DFT results

We ran DFT (r2SCAN) on In2GaSn in Fm-3m and found that its states at the Fermi level is 0.43 per eV per atom.
When Cu2RhSe4 in P2/m is calculated with DFT (r2SCAN), the states at the Fermi level is 0.48 per eV per atom.
When LaZn2Sn2 in I4/mmm is calculated with DFT (r2SCAN), the states at the Fermi level is 0.24 per eV per atom.
When MgPd3Pt2 in P21/m is calculated with DFT (r2SCAN), the states at the Fermi level is 0.89 per eV per atom.
We ran DFT (r2SCAN) on Au8Al2Ge in C2/m and found that its states at the Fermi level is 0.25 per eV per atom.
When CaCuGe3 in P2/m is calculated with DFT (r2SCAN), the states at the Fermi level is 0.27 per eV per atom.
We ran DFT (r2SCAN) on Ti4Ta2Nb2W in P-1 and found that its states at the Fermi level is 1.36 per eV per atom.
When BaMg4Sn3 in P4/mmm is calculated with DFT (r2SCAN), the states at the Fermi level is 0.099 per eV per atom.
When Y2Ir3Si in R-3m is calculated with DFT (r2SCAN), the states at the Fermi level is 0.56 per eV per atom.
We ran DFT (r2SCAN) on MgVPt6 in P4/mmm and found that its states at the Fermi level is 0.80 per eV per atom.
When MgCuAu6 in P4/mmm is calculated with DFT (r2SCAN), the states at the Fermi level is 0.31 per eV per atom.
We ran DFT (r2SCAN) on Ba2PtAu3Ge4 in P-4m2 and found that its states at the Fermi level is 0.49 per eV per atom.